DFT results

1. ZnO, substitutional C on the O site, charge 0, spin 1, about C1 symmetry, nucleus: Zn with 3 O at 1.96 to 1.98 Å and 1 C at 2.05 Å, 2.05 Å from the atom with the most spin: DD-PBE0 on HSE06 geometries (remark: the isotropic part lacks core polarization) isotropic ⁶⁷Zn hyperfine coupling a 24.3 MHz, axial ⁶⁷Zn hyperfine coupling b (A∥ = a + 2b) 5.29 MHz
2. ZnGaInO4 [P2/m, no. 10], Si–vacancy defect pair (Si_Ga–V_In), Ga and Zn ordered in rows, charge -1, spin 1/2, on the In site with 6 O at a mean 2.19 Å, about C1 symmetry, nucleus: Zn with 5 O at 1.96 to 2.18 Å, 2.02 Å from the atom with the most spin: PBEsol on HSE06 geometries (remark: the isotropic part lacks core polarization) isotropic ⁶⁷Zn hyperfine coupling a -21.4 MHz, axial ⁶⁷Zn hyperfine coupling b (A∥ = a + 2b) 4.37 MHz
3. Si, Sn–Zn defect pair (Sn_Si–Zn_Si), charge -1, spin 1/2, about C3v symmetry, nucleus: Zn with 3 Si at 2.33 to 2.34 Å and 1 Sn at 2.66 Å, part of the defect, 2.66 Å from the atom with the most spin: r2SCAN on HSE06 geometries (remark: the isotropic part lacks core polarization) isotropic ⁶⁷Zn hyperfine coupling a 8.59 MHz, axial ⁶⁷Zn hyperfine coupling b (A∥ = a + 2b) 9.99 MHz